## a-Al2O3 slab with 7.2 surface OH per nm², trichloro(propyl)silane adsorbed, cell footprint 1.11 nm²
transition-state theory on HSE06-D3(BJ)//r2SCAN+rVV10 results
remark: not checked against measurements; includes a surface proton's move; one patch of a glass that a learned potential made; the slab has a lower form
Arrhenius desorption activation energy of the intact molecule at 250 °C: 0.92 eV
log10(k_des/s⁻¹) for molecular desorption at 150 °C: 7.6
log10(k_des/s⁻¹) for molecular desorption at 250 °C: 9.7
log10(k_des/s⁻¹) for molecular desorption at 350 °C: 11.1
log10(k_des/s⁻¹) for molecular desorption at 450 °C: 12.1

## amorphous In-Ga-Zn oxide (In:Ga:Zn = 1:3:2), Ga atom (bonded to 5 O at 1.90 to 2.07 Å), defect-free, quenched sample 1
r²SCAN results
remark: such values missed their lab check; a learned potential made the glass
⁷¹Ga quadrupole coupling C_Q (eQV_zz/h): 19.5 MHz
EFG asymmetry parameter η: 0.71

## CH3CH(CH3)NCH2(ads) on the mixed Ni–Si termination of NiSi(010) (unit cell edges b < a < c)
optB88-vdW//rev-vdW-DF2 results
remark: the same calculation in rev-vdW-DF2 missed its lab check on binding energies
G_ads (harmonic), 10 Pa, 200 °C: -1.11 eV
G_ads (harmonic), 10 Pa, 300 °C: -0.82 eV
G_ads (harmonic), 10 Pa, 400 °C: -0.54 eV

## gas-phase oxidative addition Pt(CH3)2(cod) + CH3OH → PtH(CH3O)(CH3)2(cod), cod: 1,5-cyclooctadiene
PW6B95-D3(BJ)//ωB97X-D3(BJ) results
remark: the same calculation in ωB97M-V missed its lab check on transition metals' reaction enthalpies; the path may end in a higher isomer of the product
ΔH of reaction at 298 K: 99.2 kJ mol⁻¹

## amorphous InGaO_x (In/Ga = 1/2), Ga atom (neighbours O at 1.83, 1.87 and 1.88 Å; H at 1.59 Å; nearest metal In at 2.87 Å; 1.59 Å from the defect) at an O vacancy holding one H (charge +1; as H on metal; the missing O was bonded to 1 In and 2 Ga; nearest metals Ga at 1.9 Å, Ga at 2.0 Å, In at 2.3 Å, In at 3.3 Å and Ga at 3.5 Å)
r²SCAN results
remark: not checked against measurements; a learned potential made the glass; without the cell's charged background, about 0.2 eV higher per unit of positive charge; with the core hole its sign may differ
initial-state contribution to the Ga 1s binding energy shift from the average over Ga atoms in the defect-free film: 0.19 eV
ΔEB(Ga 1s, initial state) with respect to the same site in the defect-free cell: 0.33 eV

## H interstitial in 2:2:1 (In:Ga:Zn) amorphous In-Ga-Zn oxide, mean over 3 sampled sites with 1 Ga nearby
HSE06 results
remark: a learned potential made the glass; not checked against measurements; in r2SCAN it would probably ionise first at some sites
lowest barrier for a single H hop between metal atoms, charge state -1: 0.74 eV

## am-InGaZnO4, O atom (bonded to 3 In and 1 Zn; 2.42 Å from the defect) at an O vacancy (charge +2; the missing O was bonded to 2 In, 1 Ga and 1 Zn; nearest metals In at 2.3 Å, Zn at 2.4 Å, In at 2.5 Å, Ga at 2.8 Å and Zn at 3.3 Å)
r²SCAN results
remark: not checked against measurements; a learned potential made the glass; without the cell's charged background, about 0.2 eV higher per unit of positive charge; with the core hole its sign may differ
initial-state contribution to the O 1s binding energy shift from the average over O atoms in the defect-free film: 0.80 eV
ΔEB(O 1s, initial state) with respect to the same site in the defect-free cell: 0.55 eV

## Mo(110) with adsorbed MoHOCl2
rev-vdW-DF2 results
remark: a pose with a barely broken bond is lower; some starts fell apart, so it may be short-lived
shortest adsorbate-surface Mo-Mo bond length: 2.33 Å
closest Cl(ads)–Mo(surf) contact: 2.55 Å
closest H(ads)–Mo(surf) contact: 1.98 Å
closest O(ads)–Mo(surf) contact: 2.12 Å
max. Mo-Cl bond length (adsorbate): 2.76 Å
length of the Mo–H bond in the adsorbed state: 1.93 Å

## clean Si(100)-p(2×2) with buckled dimers vs. amorphous HfO2 with 6.7 OH/nm², initial uptake of (tert-butyl)phosphine with no inhibitor, precursor pressure of 10 Pa
transition-state theory on HSE06-D3(BJ)//r2SCAN+rVV10 (no better than guessing on published processes) results
remark: r2SCAN+rVV10 missed its lab check on sticking probabilities; first steps on ideal surfaces, not a film's selectivity; one patch of a glass that a learned potential made; the limits are for a further step that takes 1 s or no time; this approach missed its lab check on selectivity; uptake on bare Si may be too low
log10(uptake rate on bare Si / uptake rate on HfO2) at 400 °C (lower bound): 3.7
log10(uptake rate on bare Si / uptake rate on HfO2) at 500 °C (lower bound): 1.8
log10(uptake rate on bare Si / uptake rate on HfO2) at 600 °C (lower bound): 0.6
upper bound on log10 of the ratio of the uptake rate on bare Si to that on HfO2 at 400 °C: 12.9
upper bound on log10 of the ratio of the uptake rate on bare Si to that on HfO2 at 500 °C: 12.1
upper bound on log10 of the ratio of the uptake rate on bare Si to that on HfO2 at 600 °C: 11.3

## gas-phase reaction GaMe3 + NH3 → GaMe2(NH2) + CH4
ωB97M(2)//PBE0-D3(BJ) results
remark: not checked against measurements
enthalpy change of the reaction at 298 K: -66.9 kJ mol⁻¹

## Si–Si bond cleavage in the SiGe cluster model Si(GeH3)2(OH)-SiH3 by HF2⁻ in aqueous solution, 3 added explicit waters, c(etchant) = 1 mol/L, along the associative path
LC-ωPBE-D3(BJ)/SMD//B3LYP-D4 results
remark: this method missed its lab check; the vibrations don't confirm a saddle
relative Gibbs energy of the third transition state (hydrogen transfer, 25 °C, separated reactants = 0): 86.4 kJ mol⁻¹

## a free-standing (101) film of 2 cation layers cut from polar orthorhombic (Pmn21) HfO2, indexed on a 3.4 × 5.1 × 3.8 Å cell, bare, faces named by its polarization as cut
r2SCAN on r2SCAN+rVV10 geometries results
remark: not checked against measurements; the film left that phase as it relaxed, and what it became depends on the search
slab energy in excess of the bulk crystal divided by the total area of both surfaces: 1.359 J/m2
excess energy over the monoclinic bulk crystal (space group P21/c): 1233.5 meV per cation
vacuum level difference between the polar faces (positive minus negative): 0.00 eV

## α-cristobalite SiO2(101) slab with single (Q3) silanols at a coverage of 4.9 nm⁻², N atom (in C6H19AlN3; bonded to H, 2 C and Al; donating an H bond to O) of reacted Al(NMe2)3 (turned into C6H19AlN3 (with H from the slab, on O)), areal coverage of 0.61 per square nanometer
r2SCAN ΔSCF on r2SCAN+rVV10 geometries results
remark: its lab check passed, but had no case like this; other products may be lower
N 1s XPS peak position on a binding-energy scale zeroed at the adsorbate-free surface's vacuum level and calibrated with one measured line: 406.38 eV

## tetragonal HfSiO4 [I41/amd], point defect N_O, charge 0, spin 1/2, about Cs symmetry, nucleus: Hf with 7 O at 2.11 to 2.31 Å and 1 N at 2.27 Å, 2.27 Å from the atom with the most spin
HSE06 results
remark: the isotropic part lacks core polarization
Hf-177 isotropic HFCC: -17.0 MHz
dipolar ¹⁷⁷Hf hyperfine coupling constant T (A∥ = a_iso + 2T): -0.59 MHz

## W(CO)6 adsorbed on bare monoclinic ZrO2(-111), coverage 0.75 per nm², intact
ωB97M-V//r2SCAN+rVV10 results
remark: not checked against measurements
Ead (negative values indicate attraction to the surface): -1.39 eV

## gas-phase formation of Cu(SiHCl2) and HCl from CuCl and SiH2Cl2 by silylation
transition-state theory with Eckart tunneling on CCSD(T)//ωB97X-D3(BJ) results
remark: not checked against measurements; its basis overbinds saddles with such heavy atoms, so the barrier is probably too low
log10 rate constant (cm3 molecule-1 s-1, 100 °C, high-P limit): -23.3
log10 rate constant (cm3 molecule-1 s-1, 200 °C, high-P limit): -21.1
log10 rate constant (cm3 molecule-1 s-1, 300 °C, high-P limit): -19.6
log10 rate constant (cm3 molecule-1 s-1, 400 °C, high-P limit): -18.5

## reaction CuO(g) → Cu(g) + O(g)
PBE0-D3(BJ)//ωB97X-D3(BJ) results
remark: not checked against measurements
BDE(0 K): 2.70 eV

## SiI3N(CH3)2 adsorbed on Si-terminated Mo3Si(110)
rev-vdW-DF2 results
remark: an adsorbate has partly split
max. Si-I bond length (adsorbate): 2.99 Å

## tetragonal (P42/nmc) ZrO2 co-doped with Y on 12.5% and Ce on 6.25% of the cation sites, with compensating vacancies on 3.12% of the O sites, relaxed lattice parameters and positions (zero stress), one Zr26Y4Ce2O62 SQS, no configurational averaging
HSE06 results
remark: not checked against measurements; the tetragonal cell is distorted, and is tetragonal only on average
min(apc, bpc, cpc): 5.147 Å
pseudocubic lattice parameter bpc, with apc ≤ bpc ≤ cpc: 5.153 Å
longest cell edge in the pseudocubic setting: 5.202 Å

## chd adsorbed on Mo/N-terminated β-Mo2N(001), chd: 1,3-cyclohexadiene
detailed balance with unit sticking on optB88-vdW//rev-vdW-DF2 results
remark: the same calculation in rev-vdW-DF2 missed its lab check on binding energies
log10 k_des (s⁻¹) at 200 °C: -9.7
log10 k_des (s⁻¹) at 300 °C: -4.8
log10 k_des (s⁻¹) at 400 °C: -1.4

## In-Ga-Zn oxide (amorphous, 3:1:2 metal atomic ratio), In atom (bonded to 5 O at 2.02 to 2.21 Å), undefected host, quenched structure no. 5
HSE06 on r2SCAN geometries results
remark: such values missed their lab check, which had only other elements; a learned potential made the glass
¹¹⁵In nuclear quadrupole coupling constant (C_Q): 152 MHz

## CH3C(ads) on CoSi(100) with Co/Si termination
rev-vdW-DF2 results
net adsorbate charge (Bader partitioning of the electron density): -1.52 e
ΔΦ (after minus before adsorption) at one adsorbate per 1.17 nm²: -0.21 eV
highest harmonic wavenumber of the adsorbate: 2977 cm^-1

## cubic Au [Fm-3m], point defect O_i, most stable position, O coordination: 4 Au, O source: O2(g)
r²SCAN results
remark: this method missed its lab check on heats of solution
solution energy E_sol excluding zero-point energy: 1.19 eV
dissolution energy including zero-point vibrational energy: 1.21 eV

## unpassivated, adsorbate-free Si(001) surface, 2×1, reaction SiH4(g) → SiH3* + H* (dissociative adsorption; SiH3 goes to the Ge atom and H to the Si atom) at the two atoms of one dimer (bare Si and bare Ge), cell cross-section 2.36 nm² parallel to the surface
r2SCAN+rVV10 results
zero-point correction to Ea from the adsorbed state: -0.02 eV
change in the transition-state energy on including ZPE, versus separated reactants: 0.02 eV
zero-point energy correction to the adsorption energy before reaction: 0.05 eV
ZPE contribution to the overall reaction energy, from the separated reactants to the product: 0.06 eV